Formula & Symmetry & Case & lab value & Theory & Remark & Ionization potential [eV] \\
\hline
Na2TlPO4 & I-42m & (100) surface, 5.6 Å film & - & r2SCAN+D3(BJ) & - & 5.6 \\
Lu4Hf3O12 & P-1 & (010) surface, 12.1 Å film & - & r2SCAN meta-GGA & - & 6.4 \\
strontium hexafluorogermanate(110) surface & #225 & 14.9 Å thick layer & - & DFT (PBEsol) & - & 7.9 \\
antimony selenide & - & sheet & - & DFT-LDA & - & 5.4 \\
VNa2KSe4 & - & (100) film, thickness t ≈ 11 Å (ordered-cell indices) & - & DFT-LDA & - & 5.6 \\
14H polytype of lead iodide & - & sheet, 2-layer stack & - & rVV10 & - & 6.4 \\
gallium arsenide(100) surface & #136 & 17.3 Å thick layer & GaAs (F-43m): ionisation energy 5.4 eV (single crystal, (100) face, 298 K, photoemission yield spectroscopy) & DFT (PBEsol) & - & 5.0 \\
Sr3SSe2(11-20) surface & #164 & 10.8 Å thick layer & - & vdW-DF3-opt1 & - & 4.2 \\
cesium hexafluorotitanate(110) surface & #225 & 6.4 Å thick layer & - & DFT (PBEsol) & - & 8.2 \\
Ga2In2BAs5(11-20) surface & #160 & 4.0 Å thick layer & - & v2-sregTM & - & 5.4 \\
PtNi2F8(001) surface & #12 & 8.3 Å thick layer & - & HSE06 hybrid DFT & not the ground state & 9.0 \\
Nb2ScO6(010) surface & #14 & 9.5 Å thick layer & - & HSE06 hybrid DFT & - & 5.0 \\
PtLaI & #164 & sheet, 2-layer stack & - & LDA+SOC & - & 5.3 \\
HoKS2(11-20) surface & #166 & 8.0 Å thick layer & - & DFT (PBEsol) & not the ground state & 4.5 \\
Sn2Pb3SSe4(100) surface & #139 & 4.2 Å thick layer & - & DFT (PBEsol) & - & 4.8 \\
Pt4HfS4Se6 & #8 & sheet, thickness 1 layer & - & rVV10 & - & 5.4 \\
SnPbS2(010) surface & #12 & 8.2 Å thick layer & - & HISS & - & 5.3 \\
Cr2Sr3O8(100) surface & #5 & 4.3 Å thick layer & - & r2SCAN meta-GGA & - & 3.1 \\
barium tellurate(001) surface & #14 & 13.5 Å thick layer & - & MGGAC & - & 5.7 \\
Ga3PAs2(010) surface & #36 & 10.2 Å thick layer & - & r2SCAN+SOC & - & 5.1 \\
Pb7S5Se2(010) surface & #2 & 8.5 Å thick layer & - & WC & - & 4.4 \\
BeCdSe2 & Pmn21 & (100) surface, 5.8 Å film & - & HISS & - & 6.8 \\
bismuth trifluoride(001) surface & #63 & 10.9 Å thick layer & - & r2SCAN meta-GGA & - & 8.6 \\
BZrN2Cl(100) surface & #119 & 5.9 Å thick layer & - & r2SCAN meta-GGA & - & 6.2 \\